c-Si, B at a substitutional site paired with In at a substitutional site, charge -1, spin 1/2, about C3v symmetry, nucleus: Si with 4 Si at 2.36 Å, 6.33 Å from the atom with the most spin, mean of 3 alike
functional: r²SCAN on HSE06 geometries
remark: the isotropic part lacks core polarization
isotropic ²⁹Si hyperfine coupling a: -3.61 MHz
axial ²⁹Si hyperfine coupling b (A∥ = a + 2b): -1.45 MHz